TaPd2 in Immm, -2.25% biaxial strain in the (100) plane | DFT (PBEsol) | lowest zone-centre optic mode frequency (negative when imaginary) 125.7 1/cm
CsLiCdTe2 (cesium lithium cadmium telluride) in I-4m2 | AM05 | atomic volume 34 Å³/atom
Pd3Si2 (palladium silicide) in R-3m, +2.4% biaxial strain in the (0001) plane, other dimensions held | MACE-MPA-0 (machine-learned potential) (remark: without LO-TO splitting) | highest optical phonon frequency at Γ 301 1/cm
MnSi4 (manganese silicide) in Im-3m, on the lattice of MnGe4 | DFT (LDA) | lowest zone-centre optic mode frequency (negative when imaginary) -126.3 1/cm